{"formula": "interstitial O at the (9 5̄ 4̄ 3̄)/(3̄ 8 5̄ 7̄) asymmetric grain boundary (77°) of hcp Ru", "case": "site no. 3 of 116 in order of increasing energy from a machine-learning potential, 1.09 solutes per nm²", "xc": "GGA-PBEsol", "remark": "not checked against measurements", "segregation energy relative to the most stable bulk Ru site (negative = bound) [eV]": -2.35}